First-principles data

crystal; space group; system; method; remark; result
monoclinic HfO2; P21/c; Al on Hf's site next to S on O's site, charge +3, at a 3-fold site of O, C1 symmetry, local vibrational mode: the 2nd highest of 2, mainly a stretch of O-S; RPBE at r2SCAN's lattice; "its lab check passed, but had no case like this; may lie within the host's longitudinal optical band"; harmonic wavenumber 826 cm-1
α-cristobalite SiO2(101) with 4.9 single silanols per nm²; -; "band of the bend of OH bonded to Hf and Si (mixed with the Si-O stretch of OH bonded to Si; bend of OH bonded to Si; the higher in wavenumber of 2 such; 2 modes per cell) at the reacting site before the step Hf-O-H* + AlMe3 → Hf-O-AlMe2* + CH4 (earlier: HfCl4 binds at O-H and loses Cl as HCl, then H2O replaces the grafted group's Cl with OH, releasing HCl (three times)), 1.6 nm² cell"; rev-vdW-DF2; such values missed their lab check in r2SCAN+rVV10; harmonic wavenumber (intensity-weighted mean) 981 cm-1
bare Ir(111); -; band of the Ir-C stretch of CH3 bonded to Ir (one mode per cell) at the reacting site before the step Me* + H* → CH4 (earlier: CH4 dissociates at a bond to H), 1.0 nm² cell; PBEsol; such values missed their lab check in r2SCAN+rVV10; harmonic wavenumber 509 cm-1
amorphous InGaZnO4 with 6.9 OH per nm²; -; loss peak (mostly the O-H stretch of hydrogen-bonded OH bonded to Ga and In) in the infrared difference spectrum (after less before, reacting groups only, field normal to the surface, 20 cm-1 line width) of the step O-H* + O-AlCl2* → (O)2AlCl* + HCl (earlier: AlCl3 monomer binds at O-H and loses Cl as HCl), 1.2 nm² cell; r2SCAN+rVV10; "such values missed their lab check in r2SCAN+rVV10; one small patch, and a learned potential made the glass; other bonds also changed, which the equation doesn't show; the product may have lower forms"; harmonic wavenumber 3340 cm-1
Si(111) slab bearing a single chemisorbed OH on every top-layer atom; -; "band of the Mo-Cl stretch of Cl bonded to Mo (mixed with the torsion of OH bonded to Si; skeletal bend at Mo bonded to Cl and three O; one mode per cell) at the reacting site after the step O-H* + MoO2Cl2 → O-MoO2Cl* + HCl, cell area 1.2 nm²"; PBEsol; "an idealized termination; the product may have lower forms"; harmonic wavenumber 467 cm-1